Calculated properties

Calculations on a Zn atom (bonded to 4 O; to 5 O without the defect; 3.46 Å from the defect) at an O vacancy (charge +2; the missing O was bonded to 2 In and 1 Zn; nearest metals In at 2.0 Å, In at 2.1 Å, Zn at 2.8 Å, Zn at 3.5 Å and Ga at 3.6 Å) in amorphous InGaZnO4 with r²SCAN (remark: not checked against measurements; a learned potential made the glass; includes a lasting rearrangement of the glass; without the cell's charged background, about 0.2 eV higher per unit of positive charge; with the core hole its sign may differ) yield an initial-state Zn 1s binding energy relative to the average for zinc in the defect-free film of -0.54 eV and an initial-state Zn 1s core-level binding energy shift relative to the same atom in the defect-free structure of 0.63 eV.